[HSE06] RbCl3 (space group R-3m, rhombohedral): mass per unit volume = 1.789 g/cm^3, avg. NN distance r_NN = 2.541 angstrom, unit-cell edge length a = 5.383 angstrom, ⟨d_NN⟩ (Rb site, 6-fold coordination) = 3.361 angstrom
[r2SCAN] TiIrGa5 (space group P4/mmm, tetragonal): mass per unit volume = 8.649 g/cm^3, avg. NN distance r_NN = 2.590 angstrom, unit-cell edge length a = 4.163 angstrom, cell length c = 6.522 angstrom, ⟨d_NN⟩ (Ti site, 14-fold coordination) = 2.901 angstrom
[PBEsol] Ni2CuAg5 (space group P2/m, monoclinic): mass per unit volume = 10.33 g/cm^3, avg. NN distance r_NN = 2.668 angstrom, unit-cell edge length a = 4.738 angstrom, length of lattice vector b = 2.757 angstrom, cell length c = 9.022 angstrom, conventional unit cell angle β = 100.7 °
[r2SCAN] MgZnTe2 (space group P-4m2, tetragonal): mass per unit volume = 4.604 g/cm^3, avg. NN distance r_NN = 2.698 angstrom, average distance from Zn to its 4 nearest neighbors = 2.671 angstrom, average distance from Mg to its 4 nearest neighbors = 2.778 angstrom
[r2SCAN] ZrNbAl2Ga2 (space group Imm2): mass per unit volume = 6.418 g/cm^3, avg. NN distance r_NN = 2.722 angstrom, unit-cell edge length a = 5.162 angstrom, length of lattice vector b = 5.191 angstrom, cell length c = 7.291 angstrom, average distance from Al to its 6 nearest neighbors = 2.587 angstrom
[PBEsol] InMnVCl6 (space group P312): mass per unit volume = 3.127 g/cm^3, avg. NN distance r_NN = 2.459 angstrom, unit-cell edge length a = 6.308 angstrom, cell length c = 6.677 angstrom, ⟨d_NN⟩ (Cl site, 2-fold coordination) = 2.423 angstrom
[r2SCAN] GaAl3P3Sb (space group Pmm2, orthorhombic): mass per unit volume = 3.374 g/cm^3, avg. NN distance r_NN = 2.420 angstrom, unit-cell edge length a = 3.990 angstrom, length of lattice vector b = 3.992 angstrom, cell length c = 11.29 angstrom, ⟨d_NN⟩ (Sb site, 4-fold coordination) = 2.596 angstrom
[r2SCAN] Cs2RbMg3H9 (space group R-3m, rhombohedral): mass per unit volume = 2.974 g/cm^3, avg. NN distance r_NN = 2.217 angstrom, unit-cell edge length a = 6.148 angstrom, cell length c = 22.18 angstrom, average distance from Cs to its 12 nearest neighbors = 3.136 angstrom, average distance from Rb to its 12 nearest neighbors = 3.115 angstrom